Calculated properties

Compound & Symmetry & System & Method & Remark & Ionization energy [eV] & lab value \\
\hline
(001)-oriented rock-salt silver(I) chloride surface & Fm-3m, No. 225 & 5.4 Å slab & DFT (LDA) & - & 6.1 & AgCl (Fm-3m): ionisation energy = 7.55 eV (UPS) \\
CdZnTe2 & P3m1 & (11-20) surface, 6.6 Å film & DFT-r2SCAN & - & 5.7 & - \\
(110)-oriented Pb4SnSe5 surface & I4/mmm, No. 139 & 9.1 Å slab & DFT-PBEsol & - & 4.2 & - \\
BeHgZnTe3 & Cm & (010) surface, 6.4 Å film & PBE+D3(BJ) & - & 5.2 & - \\
(10-10)-oriented wurtzite gallium(III) nitride surface & - & 11.2 Å slab & HSE06@PBE & - & 6.5 & GaN (P63mc): ionisation energy = 7.5 eV (p-type; sum of electron affinity and band gap) \\
(11-20)-oriented ordered Sn0.25Si0.75 surface & R3m, No. 160 & H-passivated thin film, t = 4.1 Å & DFT (LDA) & - & 5.2 & - \\
ordered Hg0.4Zn0.6S & - & (11-20) slab, approximately 8 Å thick, indexed in the unit cell of the ordered structure & DFT-PBEsol & - & 5.9 & - \\
NaYS2 & R-3m & (11-20) surface, 9.8 Å film & DFT-PBE & - & 4.7 & - \\
Ga2AlP3 & Imm2 & (100) surface, 11.7 Å film & DFT-PBE & - & 5.5 & - \\
(11-20)-oriented ordered In0.4Al0.6As surface & R3m, No. 160 & 6.2 Å slab & DFT-PBEsol & - & 5.2 & - \\
ordered AlSe0.5S0.5 & - & two-dimensional (2D) nanosheet & DFT-HSE06 & - & 6.6 & - \\
(110)-oriented zinc-blende cadmium selenide surface & F-43m, No. 216 & 10.9 Å slab & DFT (LDA) & - & 5.8 & CdSe (phase not stated): ionisation energy = 6.62 eV (single crystal, (110) face, 1x1 surface) \\
(11-20)-oriented Mg2AsI surface & R3m, No. 160 & 6.7 Å slab & PBE+D3 & - & 5.0 & - \\
cadmium orthosilicate (Cd2SiO4) & Pbam, No. 55 & (010) surface, 9.7 Å slab & PBEsol+D3 & - & 5.2 & - \\
zirconium(IV) sulfide (ZrS2) & - & two-dimensional (2D) nanosheet & DFT-r2SCAN & - & 6.6 & - \\
(11-20)-oriented In2GaAsSb2 surface & P3m1, No. 156 & 6.6 Å slab & DFT-PBEsol & - & 4.7 & - \\
CaGaGeH & P3m1 & (11-20) surface, 4.2 Å film & PBE0@PBE & - & 4.5 & - \\
(10-10)-oriented ZrSiC2 surface & P63mc, No. 186 & 8.5 Å slab & DFT-r2SCAN & - & 3.0 & - \\
(10-10)-oriented wurtzite zinc(II) selenide surface & - & 13.8 Å slab & DFT (LDA) & - & 5.6 & ZnSe (F-43m): ionisation energy = 6.82 eV (vacuum-cleaved surface) \\
ordered Sb2Se1.5Te1.5 & Pm, No. 6 & two-dimensional (2D) nanosheet, 2 ML & DFT (LDA) & doubtful & 4.9 & - \\
(110)-oriented B2 cesium iodide surface & - & 19.1 Å slab & DFT-PBE & - & 4.9 & CsI (Pm-3m): ionisation energy = 6.45 eV (photoelectric threshold) \\
ordered InTe0.5Se0.5 & R3m, No. 160 & two-dimensional (2D) nanosheet, 2 ML & r2SCAN+D3(BJ) & doubtful & 5.8 & - \\
BN & - & sheet & DFT (LDA) & - & 6.2 & - \\
(11-20)-oriented MgCd2O3 surface & P3m1, No. 156 & 5.2 Å slab & DFT-HSE06 & - & 6.4 & - \\